DFT-r2SCAN gives hydrogen interstitial in melt-quenched amorphous InGaZnO4 (270 K/ps) (charge -1, as a hydroxyl whose O is bonded to Zn at 1.97 Å, Ga at 2.13 Å, Ga at 2.28 Å, with the next O 2.01 Å from H) (remark: a learned potential made the glass; this method's wavenumbers just missed their lab check) a harmonic ν(O-H) of 3462 cm⁻¹, a bond length d(O-H) of 0.980 angstrom and a QTAIM charge of H of 0.62 e.